Simulation summary

Within r²SCAN+rVV10, the (001) surface of Ge8Se7S (P-1) (ending in 4 Ge over 4 Se) is found to have an E_surf of 0.2 J m⁻².
A (112)-oriented surface of InAu3Sr2Ge4 (#115) (Au-terminated, with Ge beneath) was studied in DFT (r2SCAN), where its E_surf equals 0.7 J m⁻².
Within r²SCAN+U, the (110) surface of BiMnGeO5 (C2/c) (ending in O over GeO) is found to have an E_surf of 0.9 J m⁻².
Within DFT (r2SCAN), the (100) surface of K3HSe2O8 (C2/c) (ending in K over 2 O) is found to have an E_surf of 0.2 J m⁻².